| crystal | symmetry | case | functional | remark | result |
|---|---|---|---|---|---|
| InGaAl3P5 | R3m | (11-20)-oriented surface, 7.8 Å film | DFT-PBEsol | - | ionization potential 5.58 eV |
| Hf4Zr3Ti3Cu2 | R-3m | - | PET-OMAD-S (machine-learned potential) | - | volume 18.9 Å³ per atom |
| HfAuN | I4/mmm | (100)-oriented surface, 7.7 Å film | optB88-vdW | doubtful: it includes the strain energy of another functional's geometry | surface energy 1.69 J/m² |
| perovskite strontium ferrate(IV) | - | neutral Sr monovacancy (VSr), 35-atom cell | PBEsol+DMFT | - | largest lasting moment of a d shell in the paramagnet 3.655 μB; largest instantaneous moment of a d shell 3.829 μB |
| PbO2 (lead dioxide) | Pnma | S on the O site (SO) (4-fold site), 12.5% S | DFT-PBEsol | doubtful: the average over energy may be far from the value at the Fermi level itself, and can even change the other way | density of states within about 0.4 eV of the Fermi level 0.160 states/eV per atom |
| FePt2 | I4/mmm | (001)-oriented surface, 22.6 Å film | MS-B86bl | - | work function 5.08 eV |
| Be2Hf | P6/mmm | (11-20)-oriented surface, 9.4 Å film | DFT-r2SCAN | - | mean distance to the nearest neighbour 2.321 Å; distance between the film's outermost nuclei 7.458 Å; shortest distance between two atoms 2.156 Å |
| ZnHfO3 | R-3 | - | SevenNet-0 (machine-learned potential) | - | elastic constant C44 24.17 GPa; highest zone-centre vibration of the computed cell 634.1 cm⁻¹; Poisson's ratio (Hill average) 0.402; longitudinal speed of sound in a polycrystal 4.934 km/s; transverse speed of sound in a polycrystal 2.001 km/s; elastic Debye temperature 295.8 K |
| Cu4ZnAl | C2/m | Cd on the Zn site (CdZn), 1 in 6 | DFT-PBEsol | - | substitution energy 0.68 eV |
| SrAu2AgGe | Imm2 | (100)-oriented surface, 8.8 Å film | DFT-HSE06 | doubtful: it includes the strain energy of another functional's geometry | surface energy 0.79 J/m² |
| CaRuFeSi2 | I-4m2 | - | DFT-r2SCAN | - | lattice constant a 4.070 Å; lattice constant c 9.700 Å |
| V2MoCr | Fm-3m | Hf on the Mo site (Hf_Mo), 1 in 8 | DFT-PBEsol | - | density of states within about 0.4 eV of the Fermi level 1.045 states/eV per atom |